With LAK on r2SCAN geometries, we obtain for an O atom (bonded to 3 Ga; 2.52 Å from the defect) at interstitial H (charge -1; as H on metal; nearest metals Zn at 1.7 Å, Ga at 1.7 Å, Ga at 2.8 Å, Ga at 3.0 Å and Ga at 3.4 Å) in amorphous Ga-Zn oxide (Ga:Zn = 2:1) (remark: such values missed their lab check; a learned potential made the glass; usually not the lowest form at this charge) a ¹⁷O C_Q of 4.03 MHz.